DFT results

Bi substituting for Ta (BiTa) in HfTaN in P4/nmm, no. 129 (1 in 8) was studied in DFT-r2SCAN, where its density of states N(E) averaged over approximately EF ± 0.4 eV equals 0.488 states/eV per atom.
Within DFT-r2SCAN, Sr4MgZn3 in I4/mmm is found to have a density of states N(E) averaged over approximately EF ± 0.4 eV of 0.744 states/eV per atom.
Within DFT-HSE06, the (110) surface of ZrPbO4 in I41md (9.8 Å film) is found to have a calculated minimum direct band gap of 2.690 eV.
Within DFT-HSE06, the (100) surface of MgZn2S2Se in Imm2 (11.7 Å film) is found to have an ionisation energy of 6.59 eV.
O substituting for F (OF) (site 1 of 3) in a sheet of In₃SeF₇ (1 in 21) was studied in DFT-PBEsol, where its total magnetization of the cell equals 1 μ_B and its highest spin moment of any atom equals 0.183 μ_B.
The (110) surface plane of NbW₂Mo₄ in Fmmm, no. 69 (6.4 Å film) was studied in DFT-PBEsol, where its work function Φ equals 4.19 eV.
MgCd₃Zn₂O₆ in Pm, no. 6 was studied in WC, where its calculated largest eigenvalue gap in the neighborhood of the Fermi level equals 0.214 eV and its calculated occupied-unoccupied gap equals 0.214 eV.
Within SCAN+rVV10, the (112̄0) surface plane of ordered AlP₀.₂₅As₀.₇₅ in P3m1, no. 156 (9.9 Å film) is found to have an ionisation energy of 5.78 eV.
Within TM, the (112̄0) surface plane of YTlSSe in P6₃mc, no. 186 (4.0 Å film) is found to have a calculated VBM–CBM gap of 2.65 eV.
Within PET-OMAD-S (machine-learned potential), the (100) surface plane of LaCuIn₃ in I4mm, no. 107 (9.0 Å film) is found to have an E_surf of 0.80 J/m2.
Within r²SCAN+SOC, the (110) surface of Pd4Te in P-421c (15.2 Å film) is found to have a work function Φ of 4.68 eV.
The (010) surface plane of TlHClBr in Cm, no. 8 (15.0 Å film) was studied in optB88-vdW, where its calculated VBM–CBM gap equals 3.49 eV.